Calculated properties

| Formula | Theory | Remark | Decadic logarithm of the forward rate coefficient in s⁻¹ at 200 °C | Decadic logarithm of the forward rate coefficient in s⁻¹ at 300 °C | Decadic logarithm of the forward rate coefficient in s⁻¹ at 400 °C | log10 of the reverse rate constant in s⁻¹ at 300 °C, per site at unit coverages |
|---|---|---|---|---|---|---|
| Al(C2H5)Cl(ads) → Al(C2H5)(ads) + Cl(ads) on Al-terminated θ-phase CuAl2(001) | harmonic transition-state theory on RPBE//rev-vdW-DF2 | - | 9.5 | 10.1 | 10.6 | 10.8 |
| dissociation of adsorbed CH3CHCH into adsorbed CH3CCH and H on Rh(111) | harmonic transition-state theory on rev-vdW-DF2 | this method missed its lab check on barriers | 11.3 | 11.6 | 11.8 | 6.7 |